Calculated properties

| Compound | Symmetry | experimental value | Theory | Remark | Formation energy [eV/atom] |
|---|---|---|---|---|---|
| orthorhombic HgCdCu<sub>4</sub>Cl<sub>8</sub> | #38 | - | r2SCAN+D3(BJ) | doubtful: it includes the strain energy of another functional's geometry | -0.73 |
| tetragonal Al<sub>4</sub>CoRu<sub>5</sub> | #123 | - | PET-OMat-S (machine-learned potential) | - | -0.43 |
| trigonal Pt<sub>2</sub>MoSe<sub>3</sub>Te<sub>3</sub> | #156 | - | r2SCAN+rVV10 | - | -0.32 |
| tetragonal Hf<sub>2</sub>Ca<sub>3</sub>Se<sub>7</sub> | #139 | - | BLYP | doubtful: it includes the strain energy of another functional's geometry | -1.53 |
| KAgO2 | C2/m | - | vdW-DF2 | - | -0.97 |
| SnZnSeTe | P21/m | - | r2SCAN+rVV10 | doubtful: it includes the strain energy of another functional's geometry | -0.41 |
| monoclinic Cr<sub>3</sub>Te<sub>4</sub> | - | - | DFT-r2SCAN | doubtful: it includes the strain energy of another functional's geometry | -0.44 |
| monoclinic Zn<sub>8</sub>HgBeSe<sub>6</sub>Te<sub>4</sub> | #5 | - | DFT-r2SCAN | - | -0.65 |
| RbAlS2 | Ama2 | - | DFT (LDA) | - | -1.37 |
| orthorhombic MoTa<sub>2</sub>Ti | #71 | - | PET-OMat-S (machine-learned potential) | - | -0.06 |
| Pd2Si | P63/mmc | Pd2Si (P-62m): formation enthalpy -240 kJ/mol (298 K) | SevenNet-l3i5 (machine-learned potential) | - | -0.54 |
| tetragonal PbRu<sub>2</sub>La<sub>2</sub>Si | #99 | - | PET-OMat-S (machine-learned potential) | - | -0.48 |
| trigonal Sn<sub>3</sub>Pb<sub>3</sub>S<sub>4</sub>Se<sub>2</sub> | #156 | - | DFT-HSE06 | - | -0.47 |
| hexagonal Al<sub>4</sub>Pt<sub>6</sub>CaSr | #191 | - | PBEsol+SOC | doubtful: it includes the strain energy of another functional's geometry | -0.98 |
| tetragonal Cu<sub>2</sub>Co<sub>2</sub>MoNb<sub>3</sub> | #99 | - | DFT-PBEsol | - | 0.11 |
| tetragonal ZnPtSrAs<sub>2</sub> | #119 | - | DFT-r2SCAN | - | -0.70 |
| SnGeSi4 | Cm | - | DFT-r2SCAN | - | 0.07 |
| Ga3AlBN5 | R3m | - | PET-OMAD-S (machine-learned potential) | - | -0.72 |
| tetragonal TaPb<sub>2</sub>ScO<sub>6</sub> | #127 | - | DFT-HSE06 | - | -2.43 |
| rhombohedral zinc aluminum selenide | #166 | - | rev-vdW-DF2 | - | -0.75 |
| Ta2Co2Al | P4/mbm | - | r2SCAN+rVV10 | doubtful: it includes the strain energy of another functional's geometry | -0.23 |
| monoclinic Ga<sub>3</sub>PAs<sub>2</sub> | #15 | - | DFT (LDA) | doubtful: it includes the strain energy of another functional's geometry | -0.06 |
| tetragonal In<sub>4</sub>P<sub>3</sub>Bi | #121 | - | PET-OMAD-S (machine-learned potential) | - | -0.10 |
| TaSn | F-43m | - | MACE-MPA-0 (machine-learned potential) | - | 1.56 |